Computed values

PBEsol run on IrLa2Ni3Sn4 (P-4m2), neutral v_{La}, periodic cell with 30 atoms finished: density of states within about 0.4 eV of the Fermi level = 0.665 states/eV per atom
HSE06+D3(BJ) run on ordered Hf0.2Zr0.8Se1.4Te0.6 (P3m1), neutral v_{Se} (site 2 of 7), periodic cell with 45 atoms finished: density of states within about 0.4 eV of the Fermi level = 0.256 states/eV per atom
HSE06 run on CrAg7 (Fm-3m), neutral Ag vacancy (next to 12 Ag), 32-atom cell finished: density of states within about 0.4 eV of the Fermi level = 0.251 states/eV per atom, spin polarisation near the Fermi level = -5.40 %, net spin moment of the cell = 18.82 μB, largest spin moment on one atom = 4.298 μB
HSE06 run on Nb5PdSe8 (Pm), distant pair finished: density of states within about 0.4 eV of the Fermi level = 0.275 states/eV per atom
r²SCAN+rVV10 run on Ir4Pd5 (I4/mmm) finished: density of states within about 0.4 eV of the Fermi level = 1.320 states/eV per atom
r²SCAN+SOC run on Ge3Ti5 (P63/mcm), Nb_{Ti} (8-fold site), substitution level 1/20 finished: density of states within about 0.4 eV of the Fermi level = 0.670 states/eV per atom
optPBE-vdW run on C2Nb4SnZn (P-6m2), neutral Zn_{Sn}, periodic cell with 32 atoms finished: density of states within about 0.4 eV of the Fermi level = 0.467 states/eV per atom
rVV10 run on Se4TaW (Pmma), neutral v_{Se} (next to 2 Ta and 1 W), periodic cell with 24 atoms (remark: doubtful: the average over energy may be far from the value at the Fermi level itself, and can even change the other way) finished: density of states within about 0.4 eV of the Fermi level = 0.402 states/eV per atom
r²SCAN run on MgTi4S8 (R-3m) finished: density of states within about 0.4 eV of the Fermi level = 0.471 states/eV per atom
GAM run on MoN (P3m1), Zr substituting for Mo, 1 in 18 finished: density of states within about 0.4 eV of the Fermi level = 0.567 states/eV per atom
r²SCAN run on GeNiPd (P4/nmm), neutral Ge_{Ni}, periodic cell with 24 atoms finished: density of states within about 0.4 eV of the Fermi level = 0.432 states/eV per atom
r²SCAN+SOC run on HfPd4Sc3 (R-3m), W_{Hf}, substitution level 1/4 finished: density of states within about 0.4 eV of the Fermi level = 0.719 states/eV per atom